First-principles data

## clean tungsten (110) versus OH-terminated amorphous HfO2 (6.7 OH/nm²), initial uptake of tetrakis(dimethylamido)hafnium after the inhibitor methanesulfonic acid (100 Pa; a layer with a one-molecule gap in each cell wherever it stays), p_precursor = 10 Pa
transition-state theory on r²SCAN+rVV10 (no better than guessing on published processes) results
remark: this method missed its lab check on sticking probabilities; first steps on ideal surfaces, not a film's selectivity; one patch of a glass that a learned potential made; the limits are for a further step that takes 1 s or no time; this approach missed its lab check on selectivity; uptake on HfO2 is rough; uptake on W(110) is rough
lower bound on log10 of the ratio of uptake rates, W(110) to HfO2, at 150 °C: -29.7
lower bound on log10 of the ratio of uptake rates, W(110) to HfO2, at 250 °C: -27.5
upper limit of the common logarithm of the uptake rate on W(110) divided by that on HfO2, 150 °C: -13.2
upper limit of the common logarithm of the uptake rate on W(110) divided by that on HfO2, 250 °C: -10.6